According to r2SCAN, Ti3Ni3AlSi2 (space group P-62m) has a shear modulus μ of 94.4 GPa and a Young's modulus of 239 GPa.
According to r2SCAN+rVV10, MnVO(PO$_4$) (space group C2/c) has a current spin polarization P (maximized over direction) of 0.0 %, a maximum altermagnetic spin splitting of 0.00 eV, an average altermagnetic spin splitting of 0.000 eV and an energy of the lowest non-altermagnetic order relative to the lowest altermagnetic order of -34.5 meV per magnetic atom.